HCl-induced Ge–N bond rupture in the oxidized germanium nitride surface model GeF3-NHGe(OH)3 under aqueous conditions, associative reaction path, 1 M etchant as a preformed complex, 3 added explicit waters by ωB97M-V/C-PCM//B3LYP-D4 (remark: this method missed its lab check) -> Gibbs free energy change from the separated reactants to the fourth intermediate (an adduct) at 25 °C -39.2 kJ mol⁻¹, relative free energy of the product complex (PC) at 25 °C, with the sum of the isolated reactants set to zero -56.5 kJ mol⁻¹